DFT results

Pd3Cu2 [P4/mmm] was studied in HSE06, where its DOS near E_F (about ±0.2 eV) equals 0.478 states/eV per atom.
a (1 1 0)-oriented ZrCd surface [P4/nmm] (thickness t = 6.5 Å) was studied in LDA, where its DOS near E_F (about ±0.2 eV) equals 1.373 states/eV per atom.